Computed values

Ag1 Ga1 P4 Si2 [Pc] by r2SCAN meta-GGA -> e-ph coupling parameter for 0.1 doped holes per atom using the r²SCAN functional 0.59, logarithmic average phonon frequency ω_log at 0.1 holes per atom in r2SCAN 15.4 meV, superconducting critical temperature Tc at a hole doping of 0.1 per atom (anisotropic theory, r2SCAN) 3.3 K, superconducting Tc at 0.1 holes/atom (r2SCAN) 3.2 K
Ge1 Sb2 Te4 [R3m] by r2SCAN meta-GGA -> e-ph coupling parameter for 0.1 doped holes per atom using the r²SCAN functional 0.44, logarithmic average phonon frequency ω_log at 0.1 holes per atom in r2SCAN 7.5 meV, superconducting critical temperature Tc at a hole doping of 0.1 per atom (anisotropic theory, r2SCAN) 0.5 K, superconducting Tc at 0.1 holes/atom (r2SCAN) 0.5 K
As1 In1 by r2SCAN meta-GGA -> e-ph coupling parameter for 0.1 doped holes per atom using the r²SCAN functional 0.27, logarithmic average phonon frequency ω_log at 0.1 holes per atom in r2SCAN 11.0 meV, superconducting critical temperature Tc at a hole doping of 0.1 per atom (anisotropic theory, r2SCAN) 0.0 K, superconducting Tc at 0.1 holes/atom (r2SCAN) 0.0 K
ordered In0.875Al0.125Sb [F-43m] by r2SCAN meta-GGA -> e-ph coupling parameter for 0.1 doped holes per atom using the r²SCAN functional 0.31, logarithmic average phonon frequency ω_log at 0.1 holes per atom in r2SCAN 8.8 meV, superconducting critical temperature Tc at a hole doping of 0.1 per atom (anisotropic theory, r2SCAN) 0.0 K, superconducting Tc at 0.1 holes/atom (r2SCAN) 0.0 K